DFT results

MgRhCuAu (space group Pmmm) by r²SCAN => EFG Vzz (Cu) 2.89 ×10²¹ V/m², ηQ(Cu) 0.13, unsigned quadrupole coupling constant (QCC) of Cu 15.4 MHz, max. NQR freq. (Cu) 7.71 MHz
francium lutetium selenide FrLuSe2 (space group R-3m, No. 166) by r2SCAN+rVV10 => EFG Vzz (Se) -0.89 ×10²¹ V/m², ηQ(Se) 0.00